| Compound | Symmetry | Theory | Result |
|---|---|---|---|
| As7 Ca4 Ir8 | No. 11 | r²SCAN | Ir 5d orbital occupancy per atom 8.0; iridium 5d band centre (filled states only, Fermi level at zero) -3.18 eV; As 4s orbital occupancy per atom 1.6; arsenic 4s band centre (filled states only, Fermi level at zero) -12.41 eV; As 4p orbital occupancy per atom 3.7; arsenic 4p band centre (filled states only, Fermi level at zero) -4.85 eV |
| F4 Rb1 V1 | No. 15 | r2SCAN+U | Rb 4p orbital occupancy per atom 6.0; VBM-referenced center of mass of the occupied Rb 4p partial DOS -10.18 eV; V 3d orbital occupancy per atom 2.9; VBM-referenced center of mass of the occupied V 3d partial DOS -2.49 eV; F 2p orbital occupancy per atom 5.7; VBM-referenced center of mass of the occupied F 2p partial DOS -4.83 eV |
| Ba1 Mg2 O7 Si2 | No. 15 | r²SCAN | Ba 5p orbital occupancy per atom 5.9; VBM-referenced center of mass of the occupied Ba 5p partial DOS -10.00 eV; Si 3p orbital occupancy per atom 0.9; VBM-referenced center of mass of the occupied Si 3p partial DOS -3.57 eV; O 2p orbital occupancy per atom 5.3; VBM-referenced center of mass of the occupied O 2p partial DOS -2.00 eV |
| C1 Ge2 Hf4 N1 | No. 164 | r²SCAN | Hf 5d orbital occupancy per atom 2.9; hafnium 5d band centre (filled states only, Fermi level at zero) -3.37 eV; Ge 4s orbital occupancy per atom 1.4; germanium 4s band centre (filled states only, Fermi level at zero) -9.01 eV; Ge 4p orbital occupancy per atom 2.8; germanium 4p band centre (filled states only, Fermi level at zero) -3.25 eV |
| VRh4Zn2In | P4/mmm | r²SCAN | In 5s orbital occupancy per atom 1.2; indium 5s band centre (filled states only, Fermi level at zero) -7.07 eV; In 5p orbital occupancy per atom 2.4; indium 5p band centre (filled states only, Fermi level at zero) -4.18 eV |
| Ba2 Cu1 Ga1 S4 | No. 11 | r²SCAN | Ba 5p orbital occupancy per atom 6.0; VBM-referenced center of mass of the occupied Ba 5p partial DOS -12.63 eV; Cu 3d orbital occupancy per atom 9.8; VBM-referenced center of mass of the occupied Cu 3d partial DOS -1.35 eV; Ga 4s orbital occupancy per atom 1.0; VBM-referenced center of mass of the occupied Ga 4s partial DOS -8.21 eV |
| C10H14N2O2S | No. 2 | r2SCAN+rVV10 | C 2p orbital occupancy per atom 2.9; VBM-referenced center of mass of the occupied C 2p partial DOS -4.28 eV; H 1s orbital occupancy per atom 0.6; VBM-referenced center of mass of the occupied H 1s partial DOS -4.87 eV; O 2p orbital occupancy per atom 4.8; VBM-referenced center of mass of the occupied O 2p partial DOS -3.51 eV |
| B2 O5 Zn2 | No. 2 | r²SCAN | Zn 3d orbital occupancy per atom 10; VBM-referenced center of mass of the occupied Zn 3d partial DOS -3.91 eV; B 2p orbital occupancy per atom 1.1; VBM-referenced center of mass of the occupied B 2p partial DOS -4.99 eV; O 2p orbital occupancy per atom 5.1; VBM-referenced center of mass of the occupied O 2p partial DOS -3.24 eV |
| Co4 Hf1 Sn1 | No. 216 | r²SCAN | Hf 5d orbital occupancy per atom 3.3; hafnium 5d band centre (filled states only, Fermi level at zero) -3.09 eV; Co 3d orbital occupancy per atom 7.8; cobalt 3d band centre (filled states only, Fermi level at zero) -2.67 eV; Sn 5s orbital occupancy per atom 1.3; tin 5s band centre (filled states only, Fermi level at zero) -8.98 eV |
| Cu9 Ga2 Ge1 | No. 123 | r²SCAN | Ge 4s orbital occupancy per atom 1.6; germanium 4s band centre (filled states only, Fermi level at zero) -9.16 eV; Ge 4p orbital occupancy per atom 3.4; germanium 4p band centre (filled states only, Fermi level at zero) -4.29 eV |
| La4GaBiN | Cmcm | r2SCAN+rVV10 | Ga 4p orbital occupancy per atom 2.3; gallium 4p band centre (filled states only, Fermi level at zero) -1.20 eV; Bi 6s orbital occupancy per atom 1.6; bismuth 6s band centre (filled states only, Fermi level at zero) -11.11 eV; Bi 6p orbital occupancy per atom 3.7; bismuth 6p band centre (filled states only, Fermi level at zero) -2.67 eV |
| Ge2 O7 Ra2 Zn1 | No. 113 | r²SCAN | O 2p orbital occupancy per atom 5.2; VBM-referenced center of mass of the occupied O 2p partial DOS -1.90 eV |